Computed values

perovskite SrHfO3 with 1 substitutional Zn_Hf and 1 V_O in 8 formula units, most stable of the configurations tested, unstressed, P1 space group by r2SCAN+rVV10 (remark: not checked against measurements) -> effective number of neighbours coordinating hafnium 5.8, max. Hf displacement from ideal site 0.17 angstrom, average length of the bonds to zinc 2.047 angstrom, shortest bond distance involving zinc 2.003 angstrom, effective number of neighbours coordinating zinc 5, max. Zn displacement from ideal site 0.08 angstrom